Computed values

[r2SCAN] LaBiO4 in P2/c, element: O: O vacancy formation energy E_vac at the surface = 0.02 eV
[r2SCAN+U] rhodium titanium oxide RhTi23O48 in Cm, No. 8, element: O: O vacancy formation energy E_vac at the surface = 3.43 eV